Simulation summary

CdSnO$_{3}$ (C2/m), -2.4% (100) biaxial strain
functional: LAK
remark: doubtful
hole eff. mass (directional harmonic avg.): 1.428 m_e

rhombohedral GaVC2 (No. 160)
functional: GGA-PBE
hole eff. mass (directional harmonic avg.): 1.049 m_e
modulus of rigidity (Hill average): 64.22 GPa
Young's modulus E in the Hill approximation: 170.2 GPa
c$_{11}$: 280.2 GPa
c$_{12}$: 127.7 GPa

ordered Sn$_{0.2}$Si$_{0.8}$C (P3m1), (0001) biaxial strain, ε$_{∥}$ = +1.5%, ε$_{⊥}$ = 0
functional: GFN1-xTB (tight binding)
hole eff. mass (directional harmonic avg.): 1.182 m_e
total energy per atom referenced to zero strain: 8.252 meV per atom
mean in-plane normal stress in the tension-positive convention: 7.310 GPa

Mg$_{5}$HgSTe$_{5}$ (Cm)
functional: GGA-PBEsol
remark: doubtful
hole eff. mass (directional harmonic avg.): 0.772 m_e

Sc$_{2}$AlN$_{3}$ (P$\bar{3}$m1)
functional: WC
hole eff. mass (directional harmonic avg.): 0.432 m_e

TaNb$_{2}$VO$_{10}$ (Pm)
functional: PBEsol+U
remark: doubtful: the differences between the cells may be largely numerical noise or rounding
hole eff. mass (directional harmonic avg.): 2.545 m_e

ordered KLi$_{4}$Ta$_{0.5}$Nb$_{0.5}$O$_{5}$ (P1)
functional: optB88-vdW
hole eff. mass (directional harmonic avg.): 2.292 m_e

ordered SrZr$_{0.5}$Hf$_{0.5}$O$_{3}$ (Pmm2)
functional: GGA-PBEsol
remark: doubtful
hole eff. mass (directional harmonic avg.): 1.361 m_e

HfSn$_{3}$S$_{7}$Se (P3m1)
functional: rev-vdW-DF2
hole eff. mass (directional harmonic avg.): 0.523 m_e

WMo3SeTe7 (P3m1), +0.75% biaxial strain in the (0001) plane
functional: rev-vdW-DF2
hole eff. mass (directional harmonic avg.): 1.203 m_e

GaB$_{5}$N$_{3}$Sb$_{3}$ (C2)
functional: PBE+D3(BJ)
hole eff. mass (directional harmonic avg.): 0.263 m_e

rock-salt CsF
functional: revPBE
hole eff. mass (directional harmonic avg.): 2.304 m_e

MgZn4O5 (R-3m)
functional: LDA
remark: doubtful
hole eff. mass (directional harmonic avg.): 1.007 m_e

MgSnN$_{2}$ (P3m1)
functional: LAK
remark: doubtful: the gap is so narrow that the bands may be inverted
hole eff. mass (directional harmonic avg.): 0.318 m_e

GaB$_{2}$N$_{2}$P (P3m1)
functional: LDA
hole eff. mass (directional harmonic avg.): 0.377 m_e

CsCu$_{2}$I$_{3}$ (Cmcm), +2.25% (010) biaxial strain
functional: GGA-PBEsol
hole eff. mass (directional harmonic avg.): 1.128 m_e
total energy per atom referenced to zero strain: 2.974 meV per atom
mean in-plane normal stress in the tension-positive convention: 0.621 GPa